With r2SCAN, we obtain for Ag5Pd6Sb [Immm] an energy of formation of -0.20 eV per atom.